First-principles data

Ba3Y2Cu2PtO10 (space group C2/m)
functional: HSE
largest atomic moment: 0.70 μB
magnetisation: 0.00 T
lead of parallel spins over the best other order: -2 meV per magnetic atom

zirconium iron arsenide (ZrFe4As2) (space group Pnnm)
functional: r²SCAN
largest atomic moment: 2.67 μB
magnetisation: 1.15 T
size of the spin polarisation at Fermi level: 38 %
lead of parallel spins over the best other order: 51 meV per magnetic atom

intermetallic Ti6BeBi2 (space group P-62m)
functional: r²SCAN
remark: the magnetic order is undecided
largest atomic moment: 0.21 μB
magnetisation: 0.00 T
size of the spin polarisation at Fermi level: 0.00 %
lead of parallel spins over the best other order: -1 meV per magnetic atom

EuMo2Ge2N (space group P4/mmm)
functional: r²SCAN
largest atomic moment: 6.67 μB
magnetisation: 0.76 T
size of the spin polarisation at Fermi level: 23 %
lead of parallel spins over the best other order: 9 meV per magnetic atom

indium chromium oxide (In2Cr3O8) (space group C2/m)
functional: HSE
remark: the magnetic order is undecided
largest atomic moment: 2.43 μB
magnetisation: 0.00 T
lead of parallel spins over the best other order: -20 meV per magnetic atom

B2 iron rhodium (space group Pm-3m)
functional: r²SCAN
largest atomic moment: 3.43 μB
magnetisation: 1.92 T
size of the spin polarisation at Fermi level: 82 %
lead of parallel spins over the best other order: 56 meV per magnetic atom
measured: ordered moment 3.2 μB (CsCl type, for Fe, ferromagnetic phase, above transition, neutron diffraction), saturation moment per atom 1.85 μB (CsCl-type, polycrystal, 52.0 at.% Rh; high-temperature ferromagnetic phase, extrapolated to 0 K, magnetization)

Co3Ni2 (space group R-3m)
functional: r²SCAN
largest atomic moment: 1.97 μB
magnetisation: 1.52 T
size of the spin polarisation at Fermi level: 70 %
lead of parallel spins over the best other order: 18 meV per magnetic atom
measured: Ni0.4Co0.6 (alloy, fcc, Fm-3m): saturation magnetisation 1.4 T

lithium manganese fluoride (Li2Mn3F8) (space group P-1)
functional: r2SCAN+U
largest atomic moment: 4.22 μB
magnetisation: 0.38 T
lead of parallel spins over the best other order: -14 meV per magnetic atom

perovskite CaMoO3
functional: r2SCAN+U
largest atomic moment: 1.05 μB
lead of parallel spins over the best other order: -39 meV per magnetic atom

intermetallic ScTi2Co3 (space group P4/mmm)
functional: GGA-PBEsol
remark: the magnetic order is undecided
largest atomic moment: 0.59 μB
magnetisation: 0.21 T
size of the spin polarisation at Fermi level: 5 %
lead of parallel spins over the best other order: 0.0 meV per magnetic atom

ruthenium oxide (Ru2O5) (space group C2/c)
functional: r²SCAN
largest atomic moment: 0.96 μB
magnetisation: 0.00 T
size of the spin polarisation at Fermi level: 0.00 %
lead of parallel spins over the best other order: -105 meV per magnetic atom

intermetallic ZrMn2 (space group P6_3/mmc)
functional: r²SCAN
largest atomic moment: 3.40 μB
magnetisation: 0.00 T
size of the spin polarisation at Fermi level: 0.00 %
lead of parallel spins over the best other order: -150 meV per magnetic atom

lead nickel fluoride (PbNiF6) (space group R-3)
functional: r2SCAN+U
largest atomic moment: 1.75 μB
magnetisation: 0.00 T
lead of parallel spins over the best other order: -3 meV per magnetic atom

cobalt zinc germanide (Co3Zn2Ge2) (space group R-3m)
functional: r²SCAN
remark: the magnetic order is undecided
largest atomic moment: 0.48 μB
magnetisation: 0.07 T
size of the spin polarisation at Fermi level: 16 %
lead of parallel spins over the best other order: -2 meV per magnetic atom

lutetium manganese silicide (LuMn2Si2) (space group I4/mmm)
functional: r²SCAN
largest atomic moment: 2.34 μB
magnetisation: 0.00 T
size of the spin polarisation at Fermi level: 0.00 %
lead of parallel spins over the best other order: -32 meV per magnetic atom

namansilite (NaMnSi2O6)
functional: r2SCAN+U
largest atomic moment: 3.34 μB
magnetisation: 0.44 T
lead of parallel spins over the best other order: 2 meV per magnetic atom

barium cadmium ruthenium oxide (Ba2CdRuO6) (space group C2/m)
functional: r²SCAN
largest atomic moment: 1.08 μB
magnetisation: 0.16 T
size of the spin polarisation at Fermi level: 100 %
lead of parallel spins over the best other order: 9 meV per magnetic atom

lithium iron aluminum oxide (Li4Fe3AlO8) (space group R-3m)
functional: HSE
largest atomic moment: 4.02 μB
magnetisation: 1.24 T

Ba2CuF6 (space group Cmce)
functional: r2SCAN+U
remark: the magnetic order is undecided
largest atomic moment: 0.79 μB
magnetisation: 0.09 T
lead of parallel spins over the best other order: 0.0 meV per magnetic atom

Cu7Mn11O24 (space group P1)
functional: r2SCAN+U
largest atomic moment: 3.41 μB
magnetisation: 0.96 T
size of the spin polarisation at Fermi level: 100 %
lead of parallel spins over the best other order: -8 meV per magnetic atom

lanthanum nickel iridium oxide (LaNiIrO6) (space group P312)
functional: r²SCAN
largest atomic moment: 0.81 μB
magnetisation: 0.00 T
lead of parallel spins over the best other order: -13 meV per magnetic atom

Sr2FeAlO6 (space group P4/mmm)
functional: r2SCAN+U
largest atomic moment: 3.17 μB
magnetisation: 0.44 T
size of the spin polarisation at Fermi level: 43 %
lead of parallel spins over the best other order: 12 meV per magnetic atom

MnFeGa (space group P63/mmc)
functional: r²SCAN
largest atomic moment: 3.50 μB
magnetisation: 1.74 T
size of the spin polarisation at Fermi level: 70 %
lead of parallel spins over the best other order: 29 meV per magnetic atom

intermetallic Fe5Ir (space group Cmmm)
functional: r²SCAN
largest atomic moment: 2.92 μB
magnetisation: 2.30 T
size of the spin polarisation at Fermi level: 44 %
lead of parallel spins over the best other order: 153 meV per magnetic atom

intermetallic TiV5 (space group P-1)
functional: r²SCAN
largest atomic moment: 0.78 μB
magnetisation: 0.00 T
size of the spin polarisation at Fermi level: 0.00 %
lead of parallel spins over the best other order: -11 meV per magnetic atom

antiperovskite Mn3ZnN (space group Pm-3m)
functional: r²SCAN
largest atomic moment: 3.02 μB
magnetisation: 0.00 T
size of the spin polarisation at Fermi level: 0.00 %
lead of parallel spins over the best other order: -23 meV per magnetic atom
measured: ordered moment 1 μB (cubic, for Mn, 4.2 K, Mn II site)

magnesium vanadium oxide (MgV4O8) (space group Imm2)
functional: r2SCAN+U
largest atomic moment: 1.39 μB
magnetisation: 0.00 T
lead of parallel spins over the best other order: -9 meV per magnetic atom

γ′-Fe3PtN
functional: r²SCAN
largest atomic moment: 2.66 μB
magnetisation: 1.79 T
size of the spin polarisation at Fermi level: 71 %
lead of parallel spins over the best other order: 94.1 meV per magnetic atom
measured: saturation moment per atom 1.58 μB (fcc)

manganese titanium selenide (MnTi3Se6) (space group R-3)
functional: r²SCAN
largest atomic moment: 4.19 μB
magnetisation: 0.17 T
lead of parallel spins over the best other order: 36 meV per magnetic atom

CrTiSbO6 (space group P4_2nm)
functional: r2SCAN+U
largest atomic moment: 2.43 μB
magnetisation: 0.00 T
lead of parallel spins over the best other order: -3 meV per magnetic atom

potassium manganese sulfide (KMn3S6) (space group P-3m1)
functional: r2SCAN+rVV10
remark: the magnetic order is undecided
largest atomic moment: 3.43 μB
magnetisation: 0.62 T
size of the spin polarisation at Fermi level: 100 %
lead of parallel spins over the best other order: 2 meV per magnetic atom

nickel iridium oxide (NiIrO4) (space group Cmmm)
functional: r²SCAN
largest atomic moment: 1.47 μB
magnetisation: 0.00 T
size of the spin polarisation at Fermi level: 0.00 %
lead of parallel spins over the best other order: -16 meV per magnetic atom